First-principles data

We ran r2SCAN + Kubo-Greenwood on PBEsol geometries on random vacancies on the Ni sublattice of trinickel silicide (#221) (5.8 defects per 100 lattice sites, i.e. 8% of the Ni sublattice, static lattice, directionally averaged) (remark: not checked against measurements; the extrapolation to zero broadening is over 20% unsure; may be somewhat high, as the method gives the perfect crystal a resistivity too; the host has few or slow carriers, so it may be off severalfold) and found that its residual (zero-temperature) resistivity is 184 μΩ-cm and its specific residual resistivity of the defects ρ$_0$/c is 32 μΩ cm per % of sites.
When randomly located hydrogen interstitial defects (H_i) in titanium (#194) (defect-to-lattice-site ratio 6.2:100, frozen ions, orientationally averaged) is calculated with PBEsol + Kubo-Greenwood (remark: not checked against measurements; the extrapolation to zero broadening is over 20% unsure; may be somewhat high, as the method gives the perfect crystal a resistivity too), the residual (zero-temperature) resistivity is 31.3 μΩ-cm and the specific residual resistivity of the defects ρ$_0$/c is 5.0 μΩ cm per % of sites.